Formula	Space group	System	Theory	Remark	Result
intermetallic NiAu5Cu6 (0 1 0)	Cmmm, #65	film thickness 5.8 Å	PBEsol	doubtful	mean density of states in a window of roughly ±0.2 eV centred on EF 0.409 states/eV per atom
titanium vanadium arsenide TiVAs	P4/nmm, #129	(1 0 0) slab, film thickness 5.3 Å	r2SCAN+D3(BJ)+SOC	-	mean density of states in a window of roughly ±0.2 eV centred on EF 0.777 states/eV per atom
TiNbVIr	-	(110) film, about 13 Å thick, with Pt for the outermost Ir	SG4	-	mean density of states in a window of roughly ±0.2 eV centred on EF 0.866 states/eV per atom
gold indium silicide Au4InSi	P-1, #2	(1 0 0) slab, film thickness 4.5 Å	PBEsol	doubtful	mean density of states in a window of roughly ±0.2 eV centred on EF 0.373 states/eV per atom
hafnium niobium nitride Hf3NbN4	R-3m, #166	(11-20) slab, film thickness 7.9 Å	PBEsol	-	mean density of states in a window of roughly ±0.2 eV centred on EF 0.520 states/eV per atom
manganese cobalt boride MnCoB2	Pmc2_1, #26	(0 1 0) slab, film thickness 11.9 Å	r²SCAN	-	mean density of states in a window of roughly ±0.2 eV centred on EF 0.349 states/eV per atom; spin polarization around the Fermi energy -26.09 %; highest spin magnetic moment among all atomic sites 3.698 μ_B
niobium ruthenium phosphide NbRuP	Pnma, #62	(0 0 1) slab, film thickness 3.6 Å	r²SCAN	-	mean density of states in a window of roughly ±0.2 eV centred on EF 0.975 states/eV per atom
intermetallic ZrTiPd2	-	(110) film, ≈13-Å-thick layer with the outermost Pd substituted by Zn, indices in the ordered crystal's lattice basis	HSE06	-	mean density of states in a window of roughly ±0.2 eV centred on EF 0.497 states/eV per atom; spin polarization around the Fermi energy -7.70 %; highest spin magnetic moment among all atomic sites 1.426 μ_B
intermetallic BaMg5Pt2	Immm, #71	-	r²SCAN	-	mean density of states in a window of roughly ±0.2 eV centred on EF 0.522 states/eV per atom
calcium indium germanide CaIn2Ge2	P-3m1, #164	(11-20) slab, film thickness 6.6 Å	r2SCAN+D3(BJ)-ATM	-	mean density of states in a window of roughly ±0.2 eV centred on EF 0.283 states/eV per atom
intermetallic CaAg2In	-	(10-10) film, ≈8-Å-thick layer with the outermost Ag substituted by Cu, indices in the ordered crystal's lattice basis	PBEsol	-	mean density of states in a window of roughly ±0.2 eV centred on EF 0.480 states/eV per atom
palladium gallium germanide Pd8GaGe2	Immm, #71	(0 0 1) slab, film thickness 11.6 Å	MS1	-	mean density of states in a window of roughly ±0.2 eV centred on EF 0.455 states/eV per atom